Computed values

| Formula | Space group | Method | Result |
|---|---|---|---|
| BaNi3Ga2 | No. 191 | AM05 | density of states within about 0.2 eV of the Fermi level 0.367 states/eV per atom |
| La3P2S | No. 164 | DFT-r2SCAN | resistivity times mean free path, ρλ (along c) 30.30 10⁻¹⁶ Ω m² |